First-principles data

YCuZn in No. 157, Li(Zn) center, site fraction 1/9 / SOGGA / density of states N(E) averaged over approximately EF ± 0.4 eV 0.719 states/eV per atom
Ta2MoCrN4 in No. 187 / DFT (r2SCAN) / density of states N(E) averaged over approximately EF ± 0.4 eV 0.456 states/eV per atom
Co2Al2Si in No. 164, In(Al) center, site fraction 1/12 / DFT (r2SCAN) / density of states N(E) averaged over approximately EF ± 0.4 eV 0.570 states/eV per atom
Nb2MoNi in P4/mmm, V substituting for Nb, 1 in 16 / DFT (r2SCAN) / density of states N(E) averaged over approximately EF ± 0.4 eV 0.804 states/eV per atom
PtPd3Al3Ge in No. 146 / hybrid DFT (HSE06) / density of states N(E) averaged over approximately EF ± 0.4 eV 0.215 states/eV per atom
Pt2Si in No. 157, Cr(Si) center (site 1 of 2), site fraction 1/9 / hybrid DFT (HSE06) / density of states N(E) averaged over approximately EF ± 0.4 eV 0.209 states/eV per atom / spin polarisation near the Fermi level 9.82 % / net spin magnetic moment per cell 3.198 μ_B / maximum local spin moment 3.115 μ_B
Y3Ag3Al8 in C2/m, Ge substituting for Al (5-fold site), 1 in 16 / optB88-vdW / density of states N(E) averaged over approximately EF ± 0.4 eV 0.387 states/eV per atom
Sc3Cu2Ga3 in Cmcm / r²SCAN+SOC / density of states N(E) averaged over approximately EF ± 0.4 eV 0.561 states/eV per atom
CrIr2 in No. 189, V(Ir)⁰ center (12-fold site), 27 atoms per supercell / optPBE-vdW / density of states N(E) averaged over approximately EF ± 0.4 eV 1.029 states/eV per atom
full-Heusler MnCo2Al, Pb(Mn) center, site fraction 1/8 / DFT (PBEsol) / density of states N(E) averaged over approximately EF ± 0.4 eV 0.639 states/eV per atom / spin polarisation near the Fermi level 61.40 % / net spin magnetic moment per cell 29.05 μ_B / maximum local spin moment 2.761 μ_B
ZrTiSe4 in No. 10, Bi(Ti) center, site fraction 1/4 / r²SCAN+D3(BJ) / density of states N(E) averaged over approximately EF ± 0.4 eV 0.279 states/eV per atom
TiNbSe in No. 129, Br(Se) center, site fraction 1/8 / r²SCAN+D3(BJ) / density of states N(E) averaged over approximately EF ± 0.4 eV 0.573 states/eV per atom
Al5N2PAs2 in Imm2 / DFT (PBEsol) / density of states N(E) averaged over approximately EF ± 0.4 eV 0.068 states/eV per atom
cubic Ti2C, S(C) center, 6.25% S-doped / DFT (LDA) / density of states N(E) averaged over approximately EF ± 0.4 eV 0.613 states/eV per atom
La4Co2Zn2Cd in No. 10 / DFT (PBEsol) / density of states N(E) averaged over approximately EF ± 0.4 eV 0.896 states/eV per atom
UAu2Sn in R-3m, Ni substituting for Au, 1 in 16 / SOGGA / density of states N(E) averaged over approximately EF ± 0.4 eV 1.677 states/eV per atom / spin polarisation near the Fermi level 0.42 % / net spin magnetic moment per cell 0.102 μ_B / maximum local spin moment 2.054 μ_B
AgBiF5 in No. 15, Hg(Ag) center, site fraction 1/4 / DFT (PBEsol) / density of states N(E) averaged over approximately EF ± 0.4 eV 0.208 states/eV per atom
Hf4GaN2 in No. 11, N(Ga)⁰ center, 28 atoms per supercell / hybrid DFT (HSE06) / density of states N(E) averaged over approximately EF ± 0.4 eV 0.229 states/eV per atom
BaCaIr2N2 in No. 115, Ir(i)⁰ center, 24 atoms per supercell / TM / density of states N(E) averaged over approximately EF ± 0.4 eV 0.329 states/eV per atom
YHf5N6 in No. 12, V(Hf)⁰ center (site 1 of 3), 36 atoms per supercell / DFT (r2SCAN) / density of states N(E) averaged over approximately EF ± 0.4 eV 0.205 states/eV per atom
Ir3RhAl6 in P3m1, neutral Al vacancy (site 1 of 6), 30-atom cell / BLYP / density of states N(E) averaged over approximately EF ± 0.4 eV 0.438 states/eV per atom
Yb5Sn3 in No. 140 / r²SCAN+D3(BJ) / density of states N(E) averaged over approximately EF ± 0.4 eV 9.168 states/eV per atom
BaNi2Sn2O7 in No. 139, V(O)⁰ center (3-fold site), 24 atoms per supercell / hybrid DFT (HSE06) (remark: not the ground state) / density of states N(E) averaged over approximately EF ± 0.4 eV 0.012 states/eV per atom / net spin magnetic moment per cell 7.999 μ_B / maximum local spin moment 1.749 μ_B
Be12Mo in No. 139, Mo(Be)⁰ center (12-fold site), 52 atoms per supercell / DFT (PBEsol) / density of states N(E) averaged over approximately EF ± 0.4 eV 0.219 states/eV per atom
PdSn6Bi2 in No. 157, Cd(Bi) center, site fraction 1/6 / DFT (r2SCAN) / density of states N(E) averaged over approximately EF ± 0.4 eV 0.420 states/eV per atom
B11 TiAg in P4/nmm, Ti-site K, 1 in 16 / MS1 / density of states N(E) averaged over approximately EF ± 0.4 eV 0.611 states/eV per atom
cubic perovskite BaMoO3 in Pm-3m, Ag substituting for Mo, 1 in 8 / r²SCAN+rVV10 / density of states N(E) averaged over approximately EF ± 0.4 eV 0.412 states/eV per atom
HfTaN2 in No. 164, Sn(Hf) center, site fraction 1/9 / r²SCAN+SOC / density of states N(E) averaged over approximately EF ± 0.4 eV 0.338 states/eV per atom
Fe3Al in No. 225, Re(Fe) center (next to 8 Fe), site fraction 1/24 / DFT (PBEsol) / density of states N(E) averaged over approximately EF ± 0.4 eV 1.064 states/eV per atom / spin polarisation near the Fermi level -2.78 % / maximum local spin moment 2.418 μ_B
SrMg2Sn4 in No. 2 / hybrid DFT (HSE06) / density of states N(E) averaged over approximately EF ± 0.4 eV 0.327 states/eV per atom
PdPtSn in No. 189 / r²SCAN+rVV10 (remark: doubtful) / density of states N(E) averaged over approximately EF ± 0.4 eV 0.271 states/eV per atom
6R-TaSe2 in No. 160, Si(Se) center (site 3 of 4), site fraction 1/16 / HSE06+D3(BJ) / density of states N(E) averaged over approximately EF ± 0.4 eV 0.389 states/eV per atom